First-principles data

compound	space group	system	method	remark	result
Al1 Ge1 La1	-	film with its surfaces parallel to the (110) planes, ~8 Å thick, outermost Al replaced by Zn	PBEsol	-	density of states within about 0.2 eV of the Fermi level 0.588 states/eV per atom
tetragonal B2 Co2 Mg1	I4/mmm, #139	-	AM05	-	density of states within about 0.2 eV of the Fermi level 0.284 states/eV per atom
SmRu2Si2	I4/mmm	-	PBEsol	-	density of states within about 0.2 eV of the Fermi level 2.482 states/eV per atom; spin polarisation near the Fermi level 77.46 %; largest spin moment on one atom 5.343 μB
Sr3CaZn2	-	(110) film, about 8 Å thick, with Y for the outermost Ca	WC	-	density of states within about 0.2 eV of the Fermi level 0.886 states/eV per atom
Ti2Pd3	Cmcm	(100) surface, 21.1 Å film	r2SCAN	-	density of states within about 0.2 eV of the Fermi level 0.954 states/eV per atom
Al1 Au5	-	film with its surfaces parallel to the (10-10) planes, ~13 Å slab cut parallel to {11-20} of the hexagonal parent structure, with Ag occupying the outermost Au sites	HISS	-	density of states within about 0.2 eV of the Fermi level 0.303 states/eV per atom
Ba2YS3	P-3m1	(10-10) surface, 14.4 Å film	HISS	-	density of states within about 0.2 eV of the Fermi level 0.231 states/eV per atom
monoclinic S4 Sb1 V1	P2/m, #10	2D sheet, layer count 1	LDA	doubtful	density of states within about 0.2 eV of the Fermi level 0.346 states/eV per atom
tetragonal Bi1 Hf1 Mg1	P4/nmm, #129	(100) surface plane, film thickness 8.7 Å	PBEsol	-	density of states within about 0.2 eV of the Fermi level 0.393 states/eV per atom
Ag2 Rh1 Sr4	-	film with its surfaces parallel to the (110) planes, ≈13-Å-thick layer, indices in the ordered crystal's lattice basis	r2SCAN	-	density of states within about 0.2 eV of the Fermi level 0.629 states/eV per atom
tetragonal Cu1 In1 Sn1	P4/nmm, #129	(100) surface plane, film thickness 4.5 Å	LDA	doubtful	density of states within about 0.2 eV of the Fermi level 0.385 states/eV per atom
orthorhombic B1 Pd2	Pnnm, #58	(010) surface plane, film thickness 5.1 Å	HSEsol	doubtful	density of states within about 0.2 eV of the Fermi level 0.361 states/eV per atom
triclinic Au2 Bi2 Ge1	P-1, #2	(100) surface plane, film thickness 7.9 Å	HLE17	-	density of states within about 0.2 eV of the Fermi level 0.372 states/eV per atom
monoclinic Ir3 Ni7	C2/m, #12	(100) surface plane, film thickness 12.6 Å	PBEsol	-	density of states within about 0.2 eV of the Fermi level 1.832 states/eV per atom
monoclinic Se4 V1 Zr1	P21, #4	(100) surface plane, film thickness 11.1 Å	PBEsol	doubtful: the cells may differ in a second way, such as a distortion that only some of them made, so their differences needn't come from the stated change	density of states within about 0.2 eV of the Fermi level 0.476 states/eV per atom; spin polarisation near the Fermi level 61.43 %; largest spin moment on one atom 0.956 μB
Au3Ag2In2	C2/m	-	PBEsol	-	density of states within about 0.2 eV of the Fermi level 0.317 states/eV per atom
tetragonal Ag2 Cu1 Se4 Sn1	I-4, #82	(100) surface plane, film thickness 8.8 Å	PBEsol	-	density of states within about 0.2 eV of the Fermi level 0.516 states/eV per atom
Ge1 Hf1 Te1	-	film with its surfaces parallel to the (100) planes, around 10 Å in thickness	PBEsol	-	density of states within about 0.2 eV of the Fermi level 0.324 states/eV per atom
tetragonal Ga4 Ni1 Ti5	P4/mmm, #123	-	r2SCAN	-	density of states within about 0.2 eV of the Fermi level 0.747 states/eV per atom
InAu2Sb	R-3m	(11-20) surface, 10.4 Å film	r²SCAN+SOC	-	density of states within about 0.2 eV of the Fermi level 0.483 states/eV per atom
hexagonal Al3 In2 Pd1 Y3	P-62m, #189	(10-10) surface plane, film thickness 12.3 Å	LDA	-	density of states within about 0.2 eV of the Fermi level 0.638 states/eV per atom
orthorhombic Al2 Ti1	Pmmn, #59	-	WC	-	density of states within about 0.2 eV of the Fermi level 0.716 states/eV per atom
orthorhombic ordered ZrIn0.5Al0.5	Pmmm, #47	(110) surface plane, film thickness 10.0 Å	PBEsol	-	density of states within about 0.2 eV of the Fermi level 0.951 states/eV per atom
As1 Hf6 Sb2	-	film with its surfaces parallel to the (10-10) planes, around 13 Å in thickness, indices relative to the ordered structure's axes, outermost Hf exchanged for Zr	HSE06	-	density of states within about 0.2 eV of the Fermi level 0.475 states/eV per atom
orthorhombic Ga1 Hf3 N1	Cmcm, #63	-	HISS	-	density of states within about 0.2 eV of the Fermi level 0.376 states/eV per atom
AuInSb	F-43m	(110) surface, 11.8 Å film	r²SCAN+SOC	-	density of states within about 0.2 eV of the Fermi level 0.475 states/eV per atom
Al1 La2 Pd6	-	film with its surfaces parallel to the (10-10) planes, ≈10-Å-thick layer, indices in the ordered crystal's lattice basis	LDA	-	density of states within about 0.2 eV of the Fermi level 0.437 states/eV per atom
tetragonal Al4 Cu1	I4/mmm, #139	(110) surface plane, film thickness 8.0 Å	r²SCAN+rVV10	doubtful	density of states within about 0.2 eV of the Fermi level 0.325 states/eV per atom
AgCu2Al	P4mm	(110) surface, 6.5 Å film	r²SCAN+D3(BJ)+SOC	doubtful: the k-mesh, or the interpolation on it, may be too coarse	density of states within about 0.2 eV of the Fermi level 0.303 states/eV per atom
monoclinic Ag1 Au1 Sn2	P21/m, #11	(001) surface plane, film thickness 21.1 Å	HSEsol	doubtful	density of states within about 0.2 eV of the Fermi level 0.326 states/eV per atom
ZrCoSi	Pnma	(100) surface, 16.0 Å film	r2SCAN	-	density of states within about 0.2 eV of the Fermi level 0.687 states/eV per atom
rhombohedral C2 Ta3	R-3c, #167	(10-11) surface plane, film thickness 4.5 Å	MS-B86bl	-	density of states within about 0.2 eV of the Fermi level 0.568 states/eV per atom